{"formula": "BPSG with an atomic ratio B:P:Si = 3:2:14 (modeled as Si28B6P4O75)", "case": "reaction B-O + H2 → B-H + H-O of one molecule with one B-O bond, single representative site, bond length 1.35 Å, bond angle 142° at the leaving O, nearest neighbors 3 O for the attacked B and 1 B and 1 Si for the leaving O", "xc": "r²SCAN+rVV10", "remark": "this method missed its lab check on reaction energies; the glass is a bond-switching model", "ΔG_rxn (25 °C, each gas at 1 bar) [eV]": 1.45, "ΔG_rxn (400 °C, each gas at 1 bar) [eV]": 1.89, "ΔG_rxn (900 °C, each gas at 1 bar) [eV]": 2.47}
{"formula": "a-SiCN:H with 39 at.% H (modeled as Si36N22C28H54)", "case": "reaction Si-C + H2 → Si-H + H-C of one molecule with one Si-C bond, a single 1.92 Å bond, picked for its low TS energy, between the attacked Si (bound to 2 N, 2 C) and the leaving C (bound to 1 H, 3 Si, angles to the bond 93°, 102°, 146°)", "xc": "r²SCAN+rVV10", "remark": "this method missed its lab check on reaction energies; the glass is a bond-switching model", "ΔG_rxn (25 °C, each gas at 1 bar) [eV]": 0.26, "ΔG_rxn (400 °C, each gas at 1 bar) [eV]": 0.76, "ΔG_rxn (900 °C, each gas at 1 bar) [eV]": 1.44}
{"formula": "a-Na2Si2O5", "case": "reaction Si-O + H2O → Si-OH + H-O of one molecule with one Si-O bond, at a representative 1.63 Å Si–O bond, with the attacked Si coordinated by 4 O, and the leaving O by 2 Si and 1 Na at 117° and 122° to that bond", "xc": "r²SCAN+rVV10", "remark": "this method missed its lab check on reaction energies; a learned potential made the glass; other bonds change too; the search is unsure in glasses with a metal", "ΔG_rxn (25 °C, each gas at 1 bar) [eV]": 0.44, "ΔG_rxn (400 °C, each gas at 1 bar) [eV]": 1.06, "ΔG_rxn (900 °C, each gas at 1 bar) [eV]": 1.85}
{"formula": "amorphous SiOₓ with x = 1.75 (modelled as Si40O70)", "case": "reaction Si-O + HF → Si-F + H-O of one molecule with one Si-O bond, at one 1.63 Å bond picked for a low product, with the attacked Si bonded to 4 O, and the leaving O to 2 Si at an angle of 139° to the bond", "xc": "r²SCAN+rVV10", "remark": "this method missed its lab check on reaction energies; the glass is a bond-switching model", "ΔG_rxn (25 °C, each gas at 1 bar) [eV]": -0.53, "ΔG_rxn (400 °C, each gas at 1 bar) [eV]": 0.01, "ΔG_rxn (900 °C, each gas at 1 bar) [eV]": 0.69}
{"formula": "amorphous sp² network of BN", "case": "reaction B-N + NH3 → B-NH2 + H-N of one molecule with one B-N bond, single typical site: bond length 1.46 Å, B under attack with 3 N neighbors, departing N with 3 B neighbors and angles to the bond of 106° and 128°", "xc": "r²SCAN+rVV10", "remark": "this method missed its lab check on reaction energies; the glass is a bond-switching model; other bonds change too", "ΔG_rxn (25 °C, each gas at 1 bar) [eV]": 0.78, "ΔG_rxn (400 °C, each gas at 1 bar) [eV]": 1.43, "ΔG_rxn (900 °C, each gas at 1 bar) [eV]": 2.26}
{"formula": "hydrogenated amorphous silicon carbide (SiC:H) with 42% H (modelled as Si40C44H60)", "case": "reaction Si-H + NH3 → Si-NH2 + H2 of one molecule with one Si-H bond, at one 1.49 Å bond picked as typical, with the attacked Si bonded to 2 H and 2 C, and the leaving H to 1 Si", "xc": "r²SCAN+rVV10", "remark": "this method missed its lab check on reaction energies; the glass is a bond-switching model", "ΔG_rxn (25 °C, gas-phase byproduct, each gas at 1 bar) [eV]": -0.06, "ΔG_rxn (400 °C, gas-phase byproduct, each gas at 1 bar) [eV]": 0.06, "ΔG_rxn (900 °C, gas-phase byproduct, each gas at 1 bar) [eV]": 0.16}
{"formula": "porous organosilicate glass (SiCOH) with two methyl groups to three Si (modelled as Si27C18O45H54)", "case": "reaction Si-O + NH3 → Si-NH2 + H-O of one molecule with one Si-O bond, at one 1.62 Å bond picked as typical, with the attacked Si bonded to 3 O and 1 C, and the leaving O to 2 Si at an angle of 152° to the bond", "xc": "r²SCAN+rVV10", "remark": "this method missed its lab check on reaction energies; the glass is a bond-switching model", "ΔG_rxn (25 °C, each gas at 1 bar) [eV]": 1.05, "ΔG_rxn (400 °C, each gas at 1 bar) [eV]": 1.65, "ΔG_rxn (900 °C, each gas at 1 bar) [eV]": 2.41}
{"formula": "hydrogenated amorphous silicon carbonitride (SiCN:H) with 21% H (modelled as Si46N32C26H28)", "case": "reaction Si-N + H2O → Si-OH + H-N of one molecule with one Si-N bond, at one 1.81 Å bond picked as typical, with the attacked Si bonded to 3 N and 1 C, and the leaving N to 3 Si at angles of 113° and 121° to the bond", "xc": "r²SCAN+rVV10", "remark": "this method missed its lab check on reaction energies; the glass is a bond-switching model; other bonds change too; this glass's gap and easiest reactions may be those of defects", "ΔG_rxn (25 °C, each gas at 1 bar) [eV]": 1.60, "ΔG_rxn (400 °C, each gas at 1 bar) [eV]": 2.26, "ΔG_rxn (900 °C, each gas at 1 bar) [eV]": 3.09}
{"formula": "SiBCN (amorphous, 8 at% H, model formula Si28B24N54C8H10)", "case": "reaction B-N + H2 → B-H + H-N of one molecule with one B-N bond, one site chosen for a low-lying TS, bond length 1.55 Å, attacked B neighbors: 3 N, leaving N neighbors: 2 B + 1 Si, angles to the bond: 105°, 118°", "xc": "r²SCAN+rVV10", "remark": "this method missed its lab check on reaction energies; the glass is a bond-switching model; this glass's gap and easiest reactions may be those of defects", "ΔG_rxn (25 °C, each gas at 1 bar) [eV]": -0.56, "ΔG_rxn (400 °C, each gas at 1 bar) [eV]": -0.05, "ΔG_rxn (900 °C, each gas at 1 bar) [eV]": 0.66}
{"formula": "SiOCN (amorphous, 11 at% H, model formula Si40O40N18C10H14)", "case": "reaction Si-O + H2 → Si-H + H-O of one molecule with one Si-O bond, at one 1.66 Å bond picked for a low product, with the attacked Si bonded to 2 O, 1 N and 1 C, and the leaving O to 2 Si at an angle of 172° to the bond", "xc": "r²SCAN+rVV10", "remark": "this method missed its lab check on reaction energies; the glass is a bond-switching model", "ΔG_rxn (25 °C, each gas at 1 bar) [eV]": 0.59, "ΔG_rxn (400 °C, each gas at 1 bar) [eV]": 1.07, "ΔG_rxn (900 °C, each gas at 1 bar) [eV]": 1.72}
{"formula": "amorphous phosphosilicate with a 1:8 phosphorus-to-silicon atom ratio (represented by Si32P4O74)", "case": "reaction Si-O + HF → Si-F + H-O of one molecule with one Si-O bond, for one 1.62 Å Si–O bond chosen for its low-energy transition state, attacked Si coordinated by 4 O, leaving O by 2 Si, Si–O–Si angle 132°", "xc": "r²SCAN+rVV10", "remark": "this method missed its lab check on reaction energies; the glass is a bond-switching model", "ΔG_rxn (25 °C, each gas at 1 bar) [eV]": -0.12, "ΔG_rxn (400 °C, each gas at 1 bar) [eV]": 0.44, "ΔG_rxn (900 °C, each gas at 1 bar) [eV]": 1.16}
{"formula": "amorphous SiN:H containing 20 at.% hydrogen (modeled as Si44N62H26)", "case": "reaction Si-N + NH3 → Si-NH2 + H-N of one molecule with one Si-N bond, single typical site: bond length 1.75 Å, Si under attack with 4 N neighbors, departing N with 3 Si neighbors and angles to the bond of 116° and 125°", "xc": "r²SCAN+rVV10", "remark": "this method missed its lab check on reaction energies; the glass is a bond-switching model; the attacked bond doesn't fully break", "ΔG_rxn (25 °C, each gas at 1 bar) [eV]": 2.54, "ΔG_rxn (400 °C, each gas at 1 bar) [eV]": 3.20, "ΔG_rxn (900 °C, each gas at 1 bar) [eV]": 4.03}
{"formula": "amorphous Al2O3", "case": "reaction Al-O + NH3 → Al-NH2 + H-O of one molecule with one Al-O bond, at one 1.82 Å bond picked as typical, with the attacked Al bonded to 5 O, and the leaving O to 3 Al at angles of 118° and 132° to the bond", "xc": "r²SCAN+rVV10", "remark": "this method missed its lab check on reaction energies; a learned potential made the glass; other bonds change too; the search is unsure in glasses with a metal; the attacked bond doesn't fully break", "ΔG_rxn (25 °C, each gas at 1 bar) [eV]": 2.38, "ΔG_rxn (400 °C, each gas at 1 bar) [eV]": 3.06, "ΔG_rxn (900 °C, each gas at 1 bar) [eV]": 3.94}
{"formula": "a-Hf2Si2O5N2", "case": "reaction Si-N + HF → Si-F + H-N of one molecule with one Si-N bond, attack at Si bearing 2 O and 2 N, one 1.7 Å bond chosen as representative, leaving N attached to 3 Si with its other bonds 122° and 123° from it", "xc": "r²SCAN+rVV10", "remark": "this method missed its lab check on reaction energies; a learned potential made the glass; the search is unsure in glasses with a metal; the attacked bond doesn't fully break", "ΔG_rxn (25 °C, each gas at 1 bar) [eV]": 0.24, "ΔG_rxn (400 °C, each gas at 1 bar) [eV]": 0.83, "ΔG_rxn (900 °C, each gas at 1 bar) [eV]": 1.59}
{"formula": "a-Si4O5N2", "case": "reaction Si-N + H2O → Si-OH + H-N of one molecule with one Si-N bond, attack at Si bearing 2 O and 2 N, one 1.73 Å bond chosen as representative, leaving N attached to 3 Si with its other bonds 131° and 131° from it", "xc": "r²SCAN+rVV10", "remark": "this method missed its lab check on reaction energies; a learned potential made the glass; the attacked bond doesn't fully break", "ΔG_rxn (25 °C, each gas at 1 bar) [eV]": 0.79, "ΔG_rxn (400 °C, each gas at 1 bar) [eV]": 1.43, "ΔG_rxn (900 °C, each gas at 1 bar) [eV]": 2.25}
{"formula": "OSG network (SiCOH) of composition Si30C10O55H30 with a third as many CH3 groups as silicon atoms", "case": "reaction Si-O + H2 → Si-H + H-O of one molecule with one Si-O bond, attack on Si bonded to 4 O, cleaving one typical 1.61 Å bond to O that bridges 2 Si at 142°", "xc": "r²SCAN+rVV10", "remark": "this method missed its lab check on reaction energies; the glass is a bond-switching model", "ΔG_rxn (25 °C, each gas at 1 bar) [eV]": 1.86, "ΔG_rxn (400 °C, each gas at 1 bar) [eV]": 2.31, "ΔG_rxn (900 °C, each gas at 1 bar) [eV]": 2.91}
{"formula": "amorphous AlN", "case": "reaction Al-N + HCl → Al-Cl + H-N of one molecule with one Al-N bond, at one 1.86 Å bond picked for a low transition state and for a low product, with the attacked Al bonded to 4 N, and the leaving N to 4 Al at angles of 86°, 107° and 162° to the bond", "xc": "r²SCAN+rVV10", "remark": "this method missed its lab check on reaction energies; a learned potential made the glass; other bonds change too; the search is unsure in glasses with a metal; the molecule falls apart with no barrier; the attacked bond doesn't fully break", "ΔG_rxn (25 °C, each gas at 1 bar) [eV]": -0.14, "ΔG_rxn (400 °C, each gas at 1 bar) [eV]": 0.48, "ΔG_rxn (900 °C, each gas at 1 bar) [eV]": 1.28}
{"formula": "borosilicate glass (Si30B8O72 model, Si:B = 15:4)", "case": "reaction Si-O + HF → Si-F + H-O of one molecule with one Si-O bond, for one 1.63 Å Si–O bond chosen for its low-energy transition state, attacked Si coordinated by 4 O, leaving O by 2 Si, Si–O–Si angle 133°", "xc": "r²SCAN+rVV10", "remark": "this method missed its lab check on reaction energies; the glass is a bond-switching model", "ΔG_rxn (25 °C, each gas at 1 bar) [eV]": 0.33, "ΔG_rxn (400 °C, each gas at 1 bar) [eV]": 0.88, "ΔG_rxn (900 °C, each gas at 1 bar) [eV]": 1.59}
{"formula": "amorphous organosilicate dielectric (SiCOH) with a CH2 bridge fraction of 0.25 (model composition Si32C16O48H32)", "case": "reaction Si-O + H2O → Si-OH + H-O of one molecule with one Si-O bond, attack at the Si of one SiO2C2 unit, 1.63 Å bond taken as typical, leaving O shared by 2 Si with a bridging angle of 145°", "xc": "r²SCAN+rVV10", "remark": "this method missed its lab check on reaction energies; the glass is a bond-switching model", "ΔG_rxn (25 °C, each gas at 1 bar) [eV]": 1.37, "ΔG_rxn (400 °C, each gas at 1 bar) [eV]": 1.97, "ΔG_rxn (900 °C, each gas at 1 bar) [eV]": 2.74}
{"formula": "a-Si2N2O", "case": "reaction Si-O + HF → Si-F + H-O of one molecule with one Si-O bond, for one 1.62 Å Si–O bond selected for low transition-state energy, attacked Si coordinated by 2 O and 2 N, leaving O by 2 Si, Si–O–Si angle 94°", "xc": "r²SCAN+rVV10", "remark": "this method missed its lab check on reaction energies; a learned potential made the glass; other bonds change too; the molecule splits at another bond first; the attacked bond doesn't fully break", "ΔG_rxn (25 °C, each gas at 1 bar) [eV]": -0.41, "ΔG_rxn (400 °C, each gas at 1 bar) [eV]": 0.17, "ΔG_rxn (900 °C, each gas at 1 bar) [eV]": 0.91}
{"formula": "a-Al3O3N", "case": "reaction Al-O + H2O → Al-OH + H-O of one molecule with one Al-O bond, for one typical Al–O bond of length 1.84 Å, Al bound to 3 O and 1 N, departing O bound to 3 Al, Al–O–Al angles of 112° and 141° to this bond", "xc": "r²SCAN+rVV10", "remark": "this method missed its lab check on reaction energies; a learned potential made the glass; other bonds change too; the search is unsure in glasses with a metal; the molecule falls apart with no barrier", "ΔG_rxn (25 °C, each gas at 1 bar) [eV]": 1.32, "ΔG_rxn (400 °C, each gas at 1 bar) [eV]": 2.00, "ΔG_rxn (900 °C, each gas at 1 bar) [eV]": 2.90}
{"formula": "a-LaAlO3", "case": "reaction La-O + NH3 → La-NH2 + H-O of one molecule with one La-O bond, for a single typical 2.33 Å bond, target La 7-fold coordinated by O, leaving O attached to 1 Al and 2 La at 98° and 131° to the bond", "xc": "r²SCAN+rVV10", "remark": "this method missed its lab check on reaction energies; a learned potential made the glass; other bonds change too; the search is unsure in glasses with a metal", "ΔG_rxn (25 °C, each gas at 1 bar) [eV]": 1.79, "ΔG_rxn (400 °C, each gas at 1 bar) [eV]": 2.43, "ΔG_rxn (900 °C, each gas at 1 bar) [eV]": 3.25}
{"formula": "a-ZrSiO4", "case": "reaction Si-O + H2O → Si-OH + H-O of one molecule with one Si-O bond, single representative site, bond length 1.58 Å, bond angle 140° at the leaving O, nearest neighbors 4 O for the attacked Si and 1 Si and 1 Zr for the leaving O", "xc": "r²SCAN+rVV10", "remark": "this method missed its lab check on reaction energies; a learned potential made the glass; other bonds change too; the search is unsure in glasses with a metal; the attacked bond doesn't fully break", "ΔG_rxn (25 °C, each gas at 1 bar) [eV]": 0.91, "ΔG_rxn (400 °C, each gas at 1 bar) [eV]": 1.56, "ΔG_rxn (900 °C, each gas at 1 bar) [eV]": 2.37}
{"formula": "a-Y2Si2O7", "case": "reaction Y-O + H2O → Y-OH + H-O of one molecule with one Y-O bond, for one 2.32 Å bond chosen for a low-energy transition state, attacked Y bonded to 8 O, leaving O bonded to 1 Si and 2 Y at 100° and 163° to that bond", "xc": "r²SCAN+rVV10", "remark": "this method missed its lab check on reaction energies; a learned potential made the glass; other bonds change too; the search is unsure in glasses with a metal; the attacked bond doesn't fully break", "ΔG_rxn (25 °C, each gas at 1 bar) [eV]": -0.93, "ΔG_rxn (400 °C, each gas at 1 bar) [eV]": -0.32, "ΔG_rxn (900 °C, each gas at 1 bar) [eV]": 0.46}